First-principles data

Formula	System	Method	Remark	Result
hydroxylated bixbyite In$_2$O$_3$(111) surface with 3.4 bridging OH groups per nm²	Si atom (in C4H12NSi; bonded to 2 H and N, and to O of the surface) of the adsorbed product of the step O-H* + SiH2(NEt2)2 → O-SiH2(NEt2)* + HNEt2, coverage 0.56 × 10¹⁴ cm⁻²	HSE06 ΔSCF on r²SCAN+rVV10 geometries	not checked against measurements; the product may have lower forms	Si 2p3/2 core-level shift (CLS) vs. gas-phase BDEAS Si bonded to 2 H and 2 N -0.89 eV
Ga$_2$O$_3$ (amorphous)	O atom (bonded to 3 Ga at 1.87 to 1.93 Å) (the 3rd highest in coupling of 3 such), defect-free, melt-quenched sample 8	DFT-r2SCAN	such values missed their lab check; a learned potential made the glass	¹⁷O quadrupolar coupling constant C_Q 2.39 MHz; quadrupolar asymmetry parameter η$_Q$ 0.63